Computed values

| formula | space group | system | method | remark | result |
|---|---|---|---|---|---|
| K2PdBr6 | R-3 | - | PET-OMat-S+D3(BJ) (machine-learned potential) | doubtful: the cell is unstable against strain in DFT | elastic constant C11 18.89 GPa; elastic constant C12 20.45 GPa; elastic constant C13 13.06 GPa; elastic constant C33 28.44 GPa; elastic constant C44 3.89 GPa |
| hexagonal SnTe₂ | P6₃mc | - | r2SCAN+rVV10 | - | density 6.496 g/cm³; mean distance to the nearest neighbour 2.969 Å; lattice constant a 4.159 Å; lattice constant c 12.76 Å; mean distance from the Sn site to its 6 nearest neighbours 2.971 Å |
| monoclinic Lu₂OS₂ | P2₁/c | at 2.5 GPa | PET-MAD-S 1.6 (machine-learned potential) | - | volume 18 Å³/atom |
| triclinic Be₂SnGePAs₃ | P1 | - | GGA-PBEsol | - | electron effective mass 0.30 m_e |
| trigonal SnSi₃CGe₃ | P3m1 | - | r²SCAN | - | density of states within about 0.2 eV of the Fermi level 0.035 states/eV per atom |
| hexagonal SrCaNI | P6₃mc | - | r2SCAN+D3(BJ) | - | energy relative to the R-3m structure -1.59 meV/atom |
| tetragonal Fe₄Al₃Ge | P4/mmm | - | optB86b-vdW | doubtful: the run may have ended in a false, metastable or unconverged electronic or spin state | density of states within about 0.2 eV of the Fermi level 1.189 states/eV per atom; largest spin moment on one atom 0.005 μB |
| orthorhombic Mn₃FeCo₂Ni₆ | Pmm2 | -1% biaxial strain in the (001) plane | HSE | - | calculated band gap 0.0 eV |
| monoclinic BiTeSe₃ | P2₁/m | at 6 GPa | OFR2 | - | reflectance at 589 nm 57.32 %; refractive index at 589 nm 4.770; extinction coefficient at 589 nm 3.379; refractive index at 193 nm 0.962; extinction coefficient at 193 nm 1.680 |
| orthorhombic Zr₂Ti₂Hg | Cmmm | - | GGA-PBEsol | - | bulk modulus 108 GPa |
| trigonal SrCaCu₂As₂ | P3̄m1 | - | PET-MAD-S 1.6 (machine-learned potential) | - | volume 21 Å³/atom |
| rhombohedral Lu₃ScO₆ | R3̄ | - | r²SCAN | - | formation energy -3.9 eV/atom |